Relaxed structures from a DFT study of Si at the Σ3 (112)[1-10] symmetric tilt grain boundary (coherent twin) in bcc W

They can include metastable forms and reference structures, such as a clean host or a free molecule. Learned potentials proposed many of the starting structures, and made any amorphous part.

A bicrystal and its third vector (SiW119), relaxed in r2SCAN:
120
Lattice="8.9633 0 0 4.4816 8.2333 -0.0023 0 -0.0072 26.0355" pbc="T T T"
W 4.483 0.483 0
W 8.961 0.483 0
W 4.48 3.231 0
W 8.964 3.231 0
W 4.479 5.971 0.001
W 8.964 5.971 0.001
W 2.24 2.287 1.375
W 6.722 2.287 1.371
W 6.722 5.032 1.372
W 11.203 5.034 1.371
W 6.722 7.777 1.371
W 11.203 7.777 1.375
W 4.48 1.381 2.635
W 8.963 1.381 2.635
W 4.482 4.124 2.632
W 8.961 4.124 2.632
W 4.481 6.869 2.633
W 8.962 6.869 2.633
W 2.24 0.447 3.937
W 6.722 0.45 3.934
W 2.24 3.195 3.933
W 6.722 3.195 3.934
W 6.722 5.938 3.934
W 11.203 5.935 3.937
W 4.479 2.283 5.221
W 8.964 2.283 5.221
W 4.481 5.03 5.222
W 8.962 5.03 5.222
W 4.481 7.772 5.221
W 8.963 7.772 5.221
W 2.24 1.372 6.515
W 6.722 1.373 6.52
W 2.24 4.11 6.53
W 6.722 4.115 6.52
W 6.722 6.863 6.52
W 11.203 6.862 6.516
W 4.486 0.463 7.816
W 8.957 0.463 7.816
W 4.477 3.208 7.812
W 8.966 3.208 7.812
W 4.479 5.948 7.812
W 8.964 5.948 7.812
W 2.24 2.273 9.13
W 6.722 2.298 9.1
W 6.722 5.032 9.099
W 11.203 5.053 9.104
W 6.722 7.777 9.094
W 11.203 7.776 9.099
W 4.487 1.364 10.395
W 8.956 1.364 10.395
W 4.477 4.106 10.395
W 8.966 4.106 10.395
W 4.507 6.861 10.409
W 8.936 6.861 10.409
Si 2.24 0.466 11.587
W 6.722 0.451 11.64
W 2.24 3.207 11.661
W 6.722 3.22 11.651
W 6.722 5.932 11.653
W 11.203 5.939 11.655
W 4.478 2.252 13
W 8.965 2.252 13
W 4.48 4.999 13.027
W 8.963 4.999 13.027
W 4.485 7.743 13.011
W 8.958 7.743 13.011
W 2.24 0.436 14.285
W 6.722 0.43 14.369
W 2.24 3.198 14.384
W 6.722 3.171 14.376
W 6.722 5.92 14.393
W 11.203 5.94 14.385
W 4.476 1.351 15.637
W 8.967 1.351 15.637
W 4.481 4.095 15.643
W 8.962 4.095 15.643
W 4.485 6.842 15.635
W 8.958 6.842 15.635
W 2.24 2.271 16.919
W 6.722 2.274 16.927
W 6.722 5.022 16.939
W 11.203 5.027 16.939
W 6.722 7.771 16.913
W 11.203 7.771 16.933
W 4.48 0.45 18.218
W 8.963 0.45 18.218
W 4.479 3.194 18.222
W 8.964 3.194 18.222
W 4.482 5.94 18.221
W 8.961 5.94 18.221
W 2.24 1.358 19.516
W 6.722 1.36 19.516
W 2.24 4.101 19.515
W 6.722 4.102 19.517
W 6.722 6.849 19.516
W 11.203 6.85 19.519
W 4.479 2.271 20.816
W 8.964 2.271 20.816
W 4.48 5.017 20.817
W 8.963 5.017 20.817
W 4.481 7.76 20.815
W 8.962 7.76 20.815
W 2.24 0.437 22.102
W 6.722 0.439 22.103
W 2.24 3.182 22.104
W 6.722 3.183 22.103
W 6.722 5.928 22.1
W 11.203 5.925 22.102
W 4.481 1.37 23.403
W 8.963 1.37 23.403
W 4.482 4.114 23.403
W 8.961 4.114 23.403
W 4.48 6.859 23.402
W 8.963 6.859 23.402
W 2.24 2.28 24.664
W 6.722 2.279 24.664
W 6.722 5.024 24.664
W 11.203 5.024 24.663
W 6.722 7.768 24.663
W 11.203 7.767 24.663

A bicrystal and its third vector (SiW59), relaxed in r2SCAN:
60
Lattice="4.4816 2.7444 -0.0003 -4.4816 5.4888 0.0013 -0.0038 0.0029 25.9776" pbc="T T T"
W -0.002 0.482 0.001
W 0.001 3.224 0.003
W 0 5.969 0.001
W 2.24 2.277 1.377
W -2.241 5.026 1.372
W 2.242 5.025 1.372
W -0.001 1.376 2.633
W 0 4.118 2.632
W 0.001 6.863 2.634
W -2.243 3.187 3.932
W 2.24 3.19 3.932
W -2.241 5.93 3.938
W 0 2.282 5.22
W -0.001 5.026 5.22
W 0.001 7.77 5.218
W -2.242 4.11 6.518
W 2.244 4.108 6.525
W -2.243 6.858 6.514
W -0.002 0.462 7.808
W 0.005 3.205 7.803
W -0.003 5.948 7.806
W 2.228 2.276 9.129
W -2.232 5.031 9.083
W 2.245 5.036 9.089
W -0.002 1.366 10.379
W -0.027 4.12 10.396
W 0.025 6.867 10.391
W -2.25 3.189 11.632
W 2.241 3.222 11.641
Si -2.232 5.964 11.561
W -0.002 2.284 12.984
W -0.01 5.02 12.992
W -0.002 7.767 12.965
W -2.249 5.949 14.246
W 2.24 3.218 14.345
W -2.248 3.202 14.354
W 0.001 1.376 15.599
W -0.009 4.123 15.601
W -0.009 6.866 15.595
W 2.236 2.293 16.874
W -2.251 5.047 16.865
W 2.24 5.046 16.893
W -0.004 0.474 18.173
W -0.005 3.22 18.174
W -0.007 5.965 18.171
W 2.234 1.38 19.465
W -2.247 4.126 19.466
W 2.237 4.125 19.467
W -0.005 2.294 20.767
W -0.008 5.039 20.765
W -0.006 7.784 20.766
W -2.248 3.205 22.048
W 2.234 3.205 22.051
W -2.247 5.948 22.052
W -0.007 1.393 23.35
W -0.007 4.137 23.348
W -0.006 6.882 23.348
W 2.233 2.302 24.61
W -2.247 5.046 24.608
W 2.233 5.046 24.609
